When the manganese-phosphorus pair (Mn_Ga–P_N) in hexagonal gallium nitride (charge +1, spin 3/2, about Cs symmetry, nucleus: Ga with 4 N at 1.92 to 1.99 Å, 2.92 Å from the atom with the most spin) is calculated with r2SCAN on HSE06 geometries (remark: the isotropic part lacks core polarization; in a test radical the isotropic part was over 25% off the all-electron value), the ⁶⁹Ga isotropic hyperfine coupling is 20.7 MHz and the Ga-69 dipolar hyperfine constant A_dip (A∥ = A_iso + 2A_dip) is 1.19 MHz.